{"compound": "CaTm₂O₄", "space_group": "Fd3̄m, no. 227", "method": "r2SCAN+rVV10", "E_f [eV per atom]": -3.79}
{"compound": "YSeS", "space_group": "P2₁/c, no. 14", "method": "HSE06", "calculated energy gap [eV]": 1.57}